Simulation summary

* Al1 Ga2 O6 Sc1 [C2/c]: SevenNet-l3i5+D3(BJ) (machine-learned potential) E_f -2.61 eV atom⁻¹
* TaNbW4 [P-3m1], (10-10) surface, 11.7 Å film: DFT-r2SCAN vacuum work function 4.20 eV
* In3 Te4 Y1 [R-3m], neutral missing In atom (site 2 of 2), 32-atom cell: DFT-HSE06 density of states N(E) averaged over approximately E_F ± 0.4 eV 0.139 states/eV per atom
* delafossite AgAlO2 [R-3m], Mo substituting for Al, 1 in 7: DFT-HSE06 (remark: doubtful: two programs disagree under PBEsol) maximum spin magnetic moment on a single atom 2.497 μB
* CrFe2GaC [P4/mmm], neutral Ga-on-Fe antisite, 30-atom cell: DFT-r2SCAN avg. 1NN radial relaxation around the defect (+ outward, − inward) 0.054 angstrom, largest host-atom relaxation distance 0.117 angstrom
* F1 Hf1 S2 Tl1 [P2₁/m]: SevenNet-0 (machine-learned potential) cell volume per atom 24.8 Å^3/atom
* ZrTiV2N4 [R3m]: DFT-r2SCAN unit-cell parameter a 3.022 angstrom, c-axis lattice parameter 58.67 angstrom
* As8 Sc3 Y5 [R-3m], neutral missing Y atom (site 2 of 3), 32-atom cell, from the pure elements: DFT-r2SCAN formation energy 6.87 eV
* Ni3Ti-type ZrPd₃, (0001) surface, 11.5 Å film: DFT-r2SCAN vacuum work function 4.66 eV
* O3 Te1, 2D slab: HSEsol EA 5.87 eV
* Eu1 K1 O3 Pd1 [C2/m]: DFT-HSE06 calculated widest DOS gap near the Fermi level E_F 2.161 eV, calculated energy gap between occupied and unoccupied states 2.161 eV, maximum spin magnetic moment on a single atom 5.973 μB
* K1 S4 Si1 Y1 [P2₁], substitutional Zr impurity at the Y site, 1 in 4: DFT-r2SCAN total spin moment m_s of the cell 1 μB, maximum spin magnetic moment on a single atom 0.589 μB
* Cd2 Hg1 [I4/mmm], (001) surface, 13.0 Å film: DFT-r2SCAN vacuum work function 3.87 eV
* Bi4 F2 O1 Sr8 [I4/mmm], substitutional Se impurity at the Bi site (14-fold site), 1 in 8: DFT-HSE06 calculated widest DOS gap near the Fermi level E_F 1.325 eV, calculated energy gap between occupied and unoccupied states 0.000 eV
* BaSr4Ca4 [I4/mmm]: DFT-HSE06 density of states N(E) averaged over approximately E_F ± 0.4 eV 0.975 states/eV per atom
* Fe2 Si2 Th1 [I4/mmm], (100) surface, 4.0 Å film: DFT-r2SCAN (remark: doubtful: it includes the strain energy of another functional's geometry) specific surface energy 1.99 J m⁻²